{"compound": "TiCoAl2", "space_group": "P4/mmm, No. 123", "method": "WC", "density of states within about 0.2 eV of the Fermi level [states/eV per atom]": 0.876, "mean Fermi velocity [10⁵ m/s]": 3.039}
{"compound": "LuIn3", "space_group": "Pm-3m", "method": "DFT-LDA", "density of states within about 0.2 eV of the Fermi level [states/eV per atom]": 0.429}
{"compound": "CoRu", "space_group": "R-3m, No. 166", "method": "DFT-LDA", "remark": "not the ground state", "density of states within about 0.2 eV of the Fermi level [states/eV per atom]": 1.331, "mean Fermi velocity [10⁵ m/s]": 4.194, "largest spin moment on one atom [μB]": 0.000}
{"compound": "SnSi2CGe2", "space_group": "P3m1, No. 156", "system": "at 8 gigapascals", "method": "LDA (VWN)", "density of states within about 0.2 eV of the Fermi level [states/eV per atom]": 0.354}